NaUTiS4 (Imma) by r2SCAN meta-GGA → formation energy -1.66 eV/atom